| Compound | Symmetry | Case | Theory | Remark | Result |
|---|---|---|---|---|---|
| Cu2RhSe4 | #10 | P replacing Se (next to 2 Cu and 2 Rh), 1 in 16 | r2SCAN+SOC | - | density of states within about 0.4 eV of the Fermi level 0.388 states/eV per atom |
| NbMnPt14 | #123 | neutral vacant Pt site (site 2 of 5), 32-atom cell | hybrid DFT (HSE06) | - | density of states within about 0.4 eV of the Fermi level 0.647 states/eV per atom; spin polarisation near the Fermi level -8.63 %; largest spin moment on one atom 4.358 μB |
| Ca3YAu4 | #229 | Na replacing Ca, 1 in 12 | DFT (PBEsol) | - | density of states within about 0.4 eV of the Fermi level 0.612 states/eV per atom |
| TaB | #11 | - | DFT (LDA) | - | density of states within about 0.4 eV of the Fermi level 0.219 states/eV per atom |
| Ba6IrPt2 | R-3 | Cu substituting for Ir, 1 in 4 | DFT (LDA) | - | density of states within about 0.4 eV of the Fermi level 0.620 states/eV per atom |
| Co2Pt | I4/mmm | neutral Pt-on-Co antisite, 27-atom cell | hybrid DFT (HSE06) | doubtful: the cells may be in different spin or electronic states, so their differences needn't come from the stated change | density of states within about 0.4 eV of the Fermi level 0.356 states/eV per atom; spin polarisation near the Fermi level -27.71 %; net spin moment of the cell 38.21 μB; largest spin moment on one atom 2.289 μB |
| Ta2TiSi3C6 | #156 | neutral vacant Si site (site 1 of 3), 36-atom cell | DFT (PBEsol) | - | density of states within about 0.4 eV of the Fermi level 0.377 states/eV per atom |
| FePt3 | #123 | W replacing Pt (site 2 of 2), 1 in 24 | DFT (r2SCAN) | - | density of states within about 0.4 eV of the Fermi level 0.655 states/eV per atom; spin polarisation near the Fermi level 3.31 %; net spin moment of the cell 1.801 μB; largest spin moment on one atom 3.520 μB |